Compound, Space group, Theory, Conduction-band effective mass [m_0]
WMo₃Te₈, P6̄m2, rev-vdW-DF2, 0.49